bare tetragonal SrTiO3(001), SrO-ended, ordered monolayer of the amine C8H19N (R-NH2 → RNH2*, R = octyl) by rev-vdW-DF2 (remark: this kind of calculation missed its lab check) -> preferred areal density based on per-molecule energy (3.3 versus 4.95) 4.95 molecules/nm²
bare rutile SnO2(110), ordered monolayer of the carboxylic acid C12H24O2 (R-COOH → RCOO* + H*, R = undecyl, H* on a surface anion) by rev-vdW-DF2 (remark: this kind of calculation missed its lab check; sensitive to the slab's thickness; at one density or more, not every molecule is bonded to the surface; at one density or more, protons moved, so the layer isn't quite the equation's product) -> surface density that minimises the energy per adsorbed molecule (2.33, 3.11 and 4.66 compared) 2.33 molecules/nm²
clean Ta(110) single-crystal surface, ordered monolayer of the alcohol C12H26O (R-OH → RO* + ½ H2, R = dodecyl) by rev-vdW-DF2 (remark: this kind of calculation missed its lab check) -> surface density that minimises the energy per adsorbed molecule (3.72, 4.35 and 5.21 compared) 3.72 molecules/nm²
clean Ni(111) single-crystal surface, ordered monolayer of the alkyne C20H38 (R-C≡CH → RCC* + ½ H2, R = octadecyl) by rev-vdW-DF2 (remark: this kind of calculation missed its lab check) -> surface density that minimises the energy per adsorbed molecule (3.85, 4.81 and 5.5 compared) 3.85 molecules/nm²
clean Al(111) single-crystal surface, ordered monolayer of the thiol C6H5F9S (R-SH → RS* + ½ H2, R = 1H,1H,2H,2H-perfluorohexyl) by rev-vdW-DF2 (remark: this kind of calculation missed its lab check) -> surface density that minimises the energy per adsorbed molecule (2.42, 2.9 and 3.63 compared) 3.63 molecules/nm²
bare (1-102) surface of α-Al2O3, ordered monolayer of the phosphonic acid C6H7O3P (R-PO(OH)2 → RPO3H* + H*, R = phenyl, H* on a surface anion) by r²SCAN+rVV10 on rev-vdW-DF2 geometries (remark: this kind of calculation missed its lab check; at one density or more, protons moved, so the layer isn't quite the equation's product) -> preferred areal density based on per-molecule energy (2.74 versus 4.11) 4.11 molecules/nm²
bare RuAl(110), ordered monolayer of the phosphonic acid C12H11O3P (R-PO(OH)2 → RPO3H* + ½ H2, R = biphenyl-4-yl) by BEEF-vdW on rev-vdW-DF2 geometries (remark: this kind of calculation missed its lab check; r2SCAN+rVV10's magnetism here may be an artefact) -> preferred areal density based on per-molecule energy (3.19 versus 3.99) 3.19 molecules/nm²
bare NiAl(110), ordered monolayer of the carboxylic acid C12H24O2 (R-COOH → RCOO* + ½ H2, R = undecyl) by r²SCAN+rVV10 on rev-vdW-DF2 geometries (remark: this kind of calculation missed its lab check) -> preferred areal density based on per-molecule energy (3.46 versus 4.33) 4.33 molecules/nm²